{"compound": "gaseous ICl2", "system": "name: iodine dichloride", "method": "ωB97X-D3(BJ)", "I–Cl interatomic distance (central atom to ligand) [angstrom]": 2.406, "angle Cl-I-Cl [degrees]": 148}